First-principles data

HSE06 run on Pt₃RhNb₄ [P4/mmm, no. 123], zirconium replacing niobium (ZrNb) (next to 4 Nb and 8 Pt), 1 out of 16 (remark: doubtful) finished: substitution energy = -0.29 eV